short-circuited capacitor of tetragonal P4mm KNbO3(001) with Ir-terminated IrAl(001) electrodes, thickness 16 cation planes, NbO2 at the lower interface and KO at the upper, CsCl-type IrAl electrodes at the film's in-plane lattice constant, abrupt interfaces, one domain, P↑ pointing at the top interface by r2SCAN+rVV10 (remark: not checked against measurements; the electrode is strained by up to 6.1%; sensitive to the k-mesh; carriers spilled into the film in r2SCAN+rVV10, so barriers and fields reflect a pinned band edge, not the interface) -> electric flux density at the center of the film 32.6 μC/cm²